{"formula": "ordered Nb0.5Ta0.5S1.75Te0.25", "sg": "Pm, no. 6", "xc": "rVV10", "lowest zone-centre optic mode frequency (negative when imaginary) [cm-1]": 17.13}
{"formula": "Ag3Cr", "sg": "Pm-3m, no. 221", "xc": "DFT (PBEsol)", "magnetic moment per atom [μB/atom]": 1.12}
{"formula": "CGd2N2O2", "sg": "P-3m1, no. 164", "case": "under biaxial strain of +1.6% in the (0001) plane", "xc": "optB86b-vdW+U+SOC", "maximum site-projected spin moment [μ_B]": 6.803, "largest orbital moment magnitude on any atom [μ_B]": 0.008}
{"formula": "NdO6RuSr2", "sg": "Fm-3m, no. 225", "xc": "SevenNet-l3i5 (machine-learned potential)", "elastic constant C11 [GPa]": 275.4, "elastic constant C12 [GPa]": 61.42, "elastic constant C44 [GPa]": -73.16}
{"formula": "Al8Nb", "sg": "I4/mmm, no. 139", "xc": "hybrid DFT (HSE06)", "electronic DOS in a window of about ±0.2 eV centered on the Fermi energy [states/eV per atom]": 0.460, "elastic constant C11 [GPa]": 85.98, "elastic constant C12 [GPa]": 123.9, "elastic constant C13 [GPa]": 75.59, "elastic constant C33 [GPa]": 157.7, "elastic constant C44 [GPa]": 3.35}
{"formula": "ordered In0.5Ga0.5Te", "sg": "I222, no. 23", "case": "1 GPa", "xc": "hybrid DFT (HSE06)", "calculated Eg (direct) [eV]": 0.319}
{"formula": "Ba2LaO6Ta", "sg": "C2/m, no. 12", "case": "+0.5% [100] uniaxial strain", "xc": "DFT (PBEsol)", "remark": "doubtful", "orientationally averaged effective hole mass (harmonic average) [m0]": 1.466}
{"formula": "CoGe2Mn3V2", "sg": "R3m, no. 160", "xc": "MACE-MPA-0 (machine-learned potential)", "Voigt–Reuss–Hill shear modulus [GPa]": 81.19, "VRH-averaged elastic modulus E [GPa]": 213.4, "elastic constant C11 [GPa]": 312.6, "elastic constant C12 [GPa]": 141.7, "elastic constant C13 [GPa]": 123.9, "elastic constant C33 [GPa]": 321.7}
{"formula": "Cu8Li", "sg": "I4/mmm, no. 139", "xc": "MS-B86bl", "electronic DOS in a window of about ±0.2 eV centered on the Fermi energy [states/eV per atom]": 0.302}
{"formula": "Hf2S6V", "sg": "R-3, no. 148", "case": "3 GPa", "xc": "r²SCAN+rVV10", "spin polarisation near the Fermi level [%]": 89.65, "maximum site-projected spin moment [μ_B]": 1.219}
{"formula": "Hf3N6Ta2W", "sg": "P3m1, no. 156", "xc": "DFT (r2SCAN)", "V/N [Å^3/atom]": 10.9}
{"formula": "Cu7Sb", "sg": "Fm-3m, no. 225", "xc": "r²SCAN-L", "formation energy per atom [eV atom⁻¹]": 0.11}
{"formula": "AcBa2I2LaO4", "sg": "Pm, no. 6", "case": "ordered, space group Amm2, 71% unlike pairs", "xc": "hybrid DFT (HSE06)", "calculated energy gap [eV]": 4.39}
{"formula": "Al3PtY4", "sg": "Pmm2, no. 25", "xc": "DFT (r2SCAN)", "first-shell Al bond distance (max.) [Å]": 3.139}
{"formula": "KMgRbSnTe4", "sg": "P4_222, no. 93", "xc": "hybrid DFT (HSE06)", "calculated energy gap [eV]": 1.10}
{"formula": "C6H8N2", "sg": "P2_1/c, no. 14", "xc": "r²SCAN+D3(BJ)", "me* [m0]": 1.83}